Simulation summary

Formula	Case	Theory	Remark	Result
HNMe2 adsorbed on a free monolayer of WS2	associative (non-dissociative) adsorption at 0.72 nm⁻²	r2SCAN+rVV10	not checked against measurements	electronic adsorption energy ΔE_ads, exothermic negative -0.38 eV
O3 adsorbed on non-crystalline SiO2 after drying, with strained, exposed Si atoms and 1.4 free OH per square nanometre	associative (non-dissociative) adsorption at 0.69 nm⁻²	r2SCAN+rVV10	this method missed its lab check; one small patch, and a learned potential made the glass; the surface is metastable, as it has a lower form	electronic adsorption energy ΔE_ads, exothermic negative -0.72 eV
PhSH adsorbed on Co(0001), with a full layer of H in fcc hollows	associative (non-dissociative) adsorption at 1.19 nm⁻²	rev-vdW-DF2	not checked against measurements	electronic adsorption energy ΔE_ads, exothermic negative -0.61 eV
EtI adsorbed on Si0.5Ge0.5(100)-(2×1), with one H on each dimer atom	associative (non-dissociative) adsorption at 0.82 nm⁻²	r2SCAN+rVV10	not checked against measurements; one random arrangement of the alloy	electronic adsorption energy ΔE_ads, exothermic negative -0.33 eV
SiI4 adsorbed on Si-terminated ZrSi2(021) (axes c < a < b)	-	RPBE//rev-vdW-DF2	the same calculation in rev-vdW-DF2 missed its lab check; some starts fell apart, so it may be short-lived	adsorbate binding energy (negative = attractive) 0.05 eV; energy of formation from HI(g), SiH4(g) and H2(g) -2.27 eV
AlHI2 adsorbate on the Al/Sc-terminated Al3Sc(111) facet	-	rev-vdW-DF2	this method missed its lab check; some starts fell apart, so it may be short-lived	adsorbate binding energy (negative = attractive) -2.24 eV; formation energy, ΔE_form, using solid Al, HI gas and H2 gas as references -3.66 eV
CHF3 adsorbed at the fluorinated (-111) face of monoclinic HfO2, 18.3 F per square nanometre	associative (non-dissociative) adsorption at 0.76 nm⁻²	RPBE-D3//r2SCAN+rVV10	not checked against measurements; the surface is metastable, as it has a lower form	electronic adsorption energy ΔE_ads, exothermic negative -0.03 eV
SiMe3(NHSiMe3) adsorbed on bare Ge(100), with buckled dimers (p(2×2))	associative (non-dissociative) adsorption at 0.78 nm⁻²	HSE06-D3//r2SCAN+rVV10	the same calculation in r2SCAN+rVV10 missed its lab check	electronic adsorption energy ΔE_ads, exothermic negative -1.04 eV
SiH2Cl2 adsorbate on the Co/Si-terminated CoSi2(110) facet	-	RPBE//rev-vdW-DF2	the same calculation in rev-vdW-DF2 missed its lab check; some starts fell apart, so it may be short-lived	adsorbate binding energy (negative = attractive) 0.17 eV; energy of formation from HCl(g), SiH4(g) and H2(g) -1.25 eV
trisilylamine adsorbed on fluorinated monoclinic ZrO2(-111), with 18.0 F per nm²	associative (non-dissociative) adsorption at 0.75 nm⁻²	ωB97M-V//r2SCAN+rVV10	not checked against measurements; the surface is metastable, as it has a lower form; a bond of the surface opens	electronic adsorption energy ΔE_ads, exothermic negative -0.69 eV
ZrCp(NMe2)3 adsorbed on a free monolayer of h-BN	associative (non-dissociative) adsorption at 0.74 nm⁻²	ωB97M-V//r2SCAN+rVV10	not checked against measurements	electronic adsorption energy ΔE_ads, exothermic negative -0.83 eV
Ru(CH3)Cp(CO)2 adsorbed on Ru(0001)	-	r2SCAN+rVV10//rev-vdW-DF2	the same calculation in rev-vdW-DF2 missed its lab check	adsorbate binding energy (negative = attractive) -3.33 eV; formation energy (reference phases: Ru(s), CH4(g), H2O(g), H2(g)) 8.47 eV
EtNH2 adsorbed on Si(100)-(2×1), with one OH and one H on each dimer, and every OH on the same side of the row	associative (non-dissociative) adsorption at 0.85 nm⁻²	RPBE-D3//r2SCAN+rVV10	not checked against measurements	electronic adsorption energy ΔE_ads, exothermic negative -0.80 eV
OH on clean Ir(111)	associative (non-dissociative) adsorption at 0.98 nm⁻²	vdW-DF2	the same calculation in r2SCAN+rVV10 missed its lab check	electronic adsorption energy ΔE_ads, exothermic negative -2.39 eV
HfCl4 on the (111) face of fluorinated bixbyite Y2O3 with 9.3 F/nm²	associative (non-dissociative) adsorption at 0.52 nm⁻²	rev-vdW-DF2//r2SCAN+rVV10	not checked against measurements; one of several forms of this termination	electronic adsorption energy ΔE_ads, exothermic negative -2.22 eV
HCN adsorbed on Al-terminated theta-CuAl2(001)	-	RPBE//rev-vdW-DF2	the same calculation in rev-vdW-DF2 missed its lab check; the surface itself rearranges	adsorbate binding energy (negative = attractive) -1.10 eV; energy of formation from CH4(g), NH3(g) and H2(g) 2.10 eV
AlMe3 adsorbed on β-Si3N4(0001) with 6.0 NH2 and 6.0 NH per nm²	associative (non-dissociative) adsorption at 0.67 nm⁻²	HSE06-D3//r2SCAN+rVV10	not checked against measurements; counts from the monomer, though the vapour can be largely dimers	electronic adsorption energy ΔE_ads, exothermic negative -1.56 eV
Rh(acac)3 adsorbed on Rh(111) precovered with 5.7 CO per nm²	1.57 nm² cell, acac: acetylacetonate	r2SCAN+rVV10//rev-vdW-DF2	the same calculation in rev-vdW-DF2 missed its lab check on clean surfaces; the slab's lower magnetic state isn't used	adsorbate binding energy (negative = attractive) -3.46 eV; change in adsorption energy relative to the clean surface (positive = weaker binding) -0.19 eV
thiophene adsorbed on TiN(111), with a full layer of O in the places of the next N, and H on one O in three	coverage 1.08 per nm², intact	r2SCAN+rVV10	not checked against measurements; an idealized termination	electronic adsorption energy ΔE_ads, exothermic negative -0.53 eV
HBr adsorbed on the Mo(110) surface precovered with 3.6 × 10^14 Br atoms/cm²	supercell area of 1.12 nm²	RPBE//rev-vdW-DF2	the same calculation in rev-vdW-DF2 missed its lab check on clean surfaces	adsorbate binding energy (negative = attractive) 0.13 eV; change in adsorption energy relative to the clean surface (positive = weaker binding) 0.08 eV
RuCl4 on the Al-terminated (100) surface of RuAl	-	RPBE//rev-vdW-DF2	the same calculation in rev-vdW-DF2 missed its lab check	adsorbate binding energy (negative = attractive) -5.50 eV; formation energy, ΔE_form, using solid Ru, HCl gas and H2 gas as references -3.77 eV
HfCl4 on clean Pd(111)	associative (non-dissociative) adsorption at 0.95 nm⁻²	rev-vdW-DF2	the same calculation in r2SCAN+rVV10 missed its lab check	electronic adsorption energy ΔE_ads, exothermic negative -1.78 eV
Hf(OMe)4 adsorbed on bare Cu(111)	associative (non-dissociative) adsorption at 1.14 nm⁻²	vdW-DF2	the same calculation in r2SCAN+rVV10 missed its lab check; counts from the monomer, though the vapour can be largely dimers	electronic adsorption energy ΔE_ads, exothermic negative -0.52 eV
Cl2 on an a-Al2O3 surface with an OH density of 7.2 nm⁻²	associative (non-dissociative) adsorption at 0.90 nm⁻²	RPBE-D3//r2SCAN+rVV10	not checked against measurements; one small patch, and a learned potential made the glass; the surface is metastable, as it has a lower form	electronic adsorption energy ΔE_ads, exothermic negative -0.56 eV
EtSH adsorbed on 4H-SiC(0001), with one H on each top Si atom	associative (non-dissociative) adsorption at 1.02 nm⁻²	RPBE-D3//r2SCAN+rVV10	not checked against measurements	electronic adsorption energy ΔE_ads, exothermic negative -0.28 eV
CpH adsorbed on Si-terminated HfSi(210) (axes b < c < a)	-	optB88-vdW//rev-vdW-DF2	the same calculation in rev-vdW-DF2 missed its lab check	adsorbate binding energy (negative = attractive) -1.12 eV; ΔE_form (ref. CH4(g) and H2(g)) 4.85 eV
AlMe3 adsorbed on bare hexagonal La2O3(0001)	coverage 0.83 per nm², intact	RPA@PBEsol//r2SCAN+rVV10	not checked against measurements; counts from the monomer, though the vapour can be largely dimers	electronic adsorption energy ΔE_ads, exothermic negative -2.28 eV